Task: estimate the transition-state theory on ωB97M-V//PBE0-D3(BJ) result for the gas-phase reaction GaH2(NEtMe) → GaH2(NHMe) + C2H4 (remark: not checked against measurements).
Answer: log10 of the high-pressure-limit unimolecular rate constant k∞ in s⁻¹ at 200 °C -20.3, log10 of the high-pressure-limit unimolecular rate constant k∞ in s⁻¹ at 300 °C -14.4 and log10 of the high-pressure-limit unimolecular rate constant k∞ in s⁻¹ at 400 °C -10.3

Q: What does HSE06 on r²SCAN geometries give for an O atom (bonded to 3 In; 2.57 Å from the defect) at an O vacancy holding two H (charge +2; as one H on metal and a hydroxyl; the missing O was bonded to 4 In; nearest metals In at 1.9 Å, In at 2.2 Å, In at 2.3 Å, In at 2.3 Å and Zn at 3.5 Å) in amorphous In-Zn oxide (In:Zn = 1:1) (remark: such values missed their lab check; a learned potential made the glass)?
A: The ¹⁷O C_Q is -3.68 MHz.

Task: estimate the r²SCAN + SOC + Boltzmann transport with a constant relaxation time result for LaNiSn$_{2}$ (Cmcm) (r²SCAN meta-GGA geometry, axes labelled b, c, a from longest to shortest) (remark: the same calculation in r2SCAN missed its lab check on Hall coefficients for a constant mean free path).
Answer: ordinary low-field Hall coefficient R$_{H}$ for B ∥ a at 295 K (negative for electrons) 8.06 ×10⁻¹⁰ m³/C, ordinary low-field Hall coefficient R$_{H}$ for B ∥ b at 295 K (negative for electrons) 0.659 ×10⁻¹⁰ m³/C, 295 K low-field ordinary Hall coefficient (B along c, electrons negative, holes positive) 2.09 ×10⁻¹⁰ m³/C and directional mean of the ordinary Hall coefficient for ω$_{cτ}$ ≪ 1 at 295 K (R$_{H}$ < 0 for electrons) 3.60 ×10⁻¹⁰ m³/C

Task: estimate the DFT (r2SCAN) result for an In atom (bonded to 6 O; 2.85 Å from the defect) at interstitial H (charge -1; as H on metal; nearest metals In at 1.8 Å, In at 2.1 Å, In at 2.8 Å, In at 2.8 Å and In at 2.8 Å) in amorphous 10:1:1 indium-gallium-zinc oxide (remark: such values missed their lab check, which had only other elements; a learned potential made the glass; usually not the lowest form at this charge).
Answer: ¹¹⁵In NMR quadrupolar coupling parameter C_Q -174 MHz and EFG asymmetry parameter η 0.38

Task: estimate the ωB97X-D3(BJ) result for the gas-phase reaction Hf(CH3)2Cp2 + C6H5OH → Hf(OC6H5)(CH3)2Cp + CpH (second reactant: a molecular model of a phenolic hydroxyl; surface modeled: an oxidised carbon mask, or a resist).
Answer: R_Hf–C (reacting bond in reactant 1) 2.50 Å, Mayer bond order of the first reactant's reacting hafnium–carbon bond 1.67, atomic charge of Hf in the first reactant from Hirshfeld population analysis 0.53 e, H–O bond length (reacting bond, second reactant) 0.96 Å and H–O Mayer bond order in the second reactant (reacting bond) 0.96

Q: What does transition-state theory on rev-vdW-DF2//r²SCAN+rVV10 give for the reaction Ta(NMe2)5 → Ta(NMe2)4* + NMe2* (Ta(NMe2)5 = pentakis(dimethylamido)tantalum) at a full inhibitor layer of butanethiol (bound by BuSH → C4H9S* + ½ H2; 6.1 per nm²), less one molecule per cell, on bare Cu(111) (1.48 nm² cell, gas at 10 Pa) (remark: not checked against measurements; a surface atom is drawn up, over an unknown barrier; an unconfirmed saddle; with estimated vibrations)?
A: The log10 k$_{fwd}$ (k$_{fwd}$ in s⁻¹, adsorbed reactant) at 250 °C is -11.9.

Q: What does ωB97X-D3(BJ) give for the product complex of the gas-phase ligand exchange IrF6 + BCl3 → IrClF5 + BCl2F (quartet)?
A: The boron–fluorine distance for the bond that the reaction forms is 1.33 Å and the bond order (Mayer) of the B–F bond formed on going from reactants to products is 1.26.

Q: What does hybrid DFT (HSE06) give for a Si atom occupying a Ba lattice site in tetragonal barium titanate (P4mm) (remark: the perfect host is probably unstable at 0 K; the host's gap is unsure)?
A: The (2+/1+) level relative to the valence band maximum is 3.03 eV, the (2+/1+) level's depth below the conduction band minimum is 0.33 eV, the (1+/0) level relative to the valence band maximum is 3.30 eV and the (1+/0) level's depth below the conduction band minimum is 0.06 eV.